Rh(CH3)(PF3)2 adsorbed on Rh(111) / rev-vdW-DF2 / net Bader charge on the adsorbate: 0.02 e / work function change on adsorption (one adsorbate per 1.57 nm²): -0.01 eV / highest harmonic wavenumber of the adsorbate: 3045 cm-1
AlMe3 adsorbed on bare Si(111), with adatoms and rest atoms (2×2), coverage 0.65 × 10¹⁴ cm⁻², molecular state / r²SCAN+rVV10 (remark: at best metastable, as a reacted form is lower in r2SCAN+rVV10) / net Bader charge on the adsorbate: 0.00 e / vacuum level shift on adsorption: 0.32 eV
CHC on N/Ru(0001) at an N precoverage of 5.9 atoms/nm², cell cross-section 1.02 nm^2 / rev-vdW-DF2 / net Bader charge on the adsorbate: -0.63 e / work function change on adsorption: -0.26 eV / highest harmonic wavenumber of the adsorbate: 3050 cm-1
atomic N adsorbed on Mo(110), with half a layer of O in threefold hollows (2×1), 0.89 adsorbates per nm² / r²SCAN+rVV10 / net Bader charge on the adsorbate: -1.34 e / work function change on adsorption: 0.08 eV / magnitude of the adsorbate's Hirshfeld spin moment: 0.00 μB
dicobalt hexacarbonyl tert-butylacetylene adsorbed on bare α-Al2O3(0001), coverage 0.73 × 10¹⁴ cm⁻², molecular state / r²SCAN+rVV10 (remark: a bond of the surface opens) / net Bader charge on the adsorbate: -0.36 e / vacuum level shift on adsorption: -0.65 eV
BuOH adsorbed on bare TiN(100), coverage 0.86 × 10¹⁴ cm⁻², molecular state / r²SCAN+rVV10 / net Bader charge on the adsorbate: -0.05 e / work function change on adsorption: -0.52 eV
CH2CHO adsorbed on Ir(111) / rev-vdW-DF2 / net Bader charge on the adsorbate: -0.30 e / work function change on adsorption (one adsorbate per 1.03 nm²): -0.44 eV / highest harmonic wavenumber of the adsorbate: 3100 cm-1
ClF3 on fluorinated r-TiO2(110) with terminal and bridging F densities of 5.2 and 5.2 nm⁻², coverage 0.87 × 10¹⁴ cm⁻², molecular state / r²SCAN+rVV10 (remark: the surface is metastable, as it has a lower form) / net Bader charge on the adsorbate: -0.01 e / vacuum level shift on adsorption: 0.19 eV
CO on non-crystalline SiO2 with 2.1 O–SiMe3 and 2.1 OH per nm², coverage 0.69 × 10¹⁴ cm⁻², molecular state / r²SCAN+rVV10 (remark: one small patch, and a learned potential made the glass; the surface is metastable, as it has a lower form; at best metastable, as a reacted form is lower in r2SCAN+rVV10) / net Bader charge on the adsorbate: 0.00 e / vacuum level shift on adsorption: 0.01 eV
ClF3 adsorbate on the (010) face of fluorinated β-Ga2O3, 2.9 terminal F/nm² and 8.7 bridging F/nm², coverage 0.73 × 10¹⁴ cm⁻², molecular state / r²SCAN+rVV10 (remark: the surface is metastable, as it has a lower form) / net Bader charge on the adsorbate: 0.00 e / vacuum level shift on adsorption: -0.39 eV
CH3F adsorbed on the hydroxylated monoclinic HfO2 (-111) surface (2.3 terminal OH/nm² and 2.3 bridging OH/nm²), coverage 0.76 × 10¹⁴ cm⁻², molecular state / r²SCAN+rVV10 / net Bader charge on the adsorbate: 0.00 e / vacuum level shift on adsorption: -0.36 eV
CH3NCH adsorbed on Ni-terminated δ-Ni2Si(100) (axes b < a < c) / rev-vdW-DF2 / net Bader charge on the adsorbate: -0.30 e / work function change on adsorption (one adsorbate per 1.05 nm²): -0.56 eV / highest harmonic wavenumber of the adsorbate: 3000 cm-1
RuCpEt(CO)2 adsorbed on bare θ-TaN(0001), ending in Ta, coverage 1.12 × 10¹⁴ cm⁻², molecular state / r²SCAN+rVV10 (remark: the surface is metastable, as it has a lower form; at best metastable, as a reacted form is lower in r2SCAN+rVV10) / net Bader charge on the adsorbate: -3.10 e / work function change on adsorption: -1.65 eV
CHCHCCHCO on Cu(111) / rev-vdW-DF2 / net Bader charge on the adsorbate: -1.18 e / work function change on adsorption (one adsorbate per 0.9 nm²): -0.26 eV / highest harmonic wavenumber of the adsorbate: 2972 cm-1
Al(CH3CH(CH2)CH3)F adsorbed on Al/Ir-terminated IrAl(110) / rev-vdW-DF2 / net Bader charge on the adsorbate: 0.47 e / work function change on adsorption (one adsorbate per 1.02 nm²): -0.22 eV / highest harmonic wavenumber of the adsorbate: 3000 cm-1
atomic O adsorbed on Si-terminated hexagonal MoSi2(10-11) / rev-vdW-DF2 / net Bader charge on the adsorbate: -1.61 e / work function change on adsorption (one adsorbate per 1.07 nm²): 0.10 eV / highest harmonic wavenumber of the adsorbate: 622 cm-1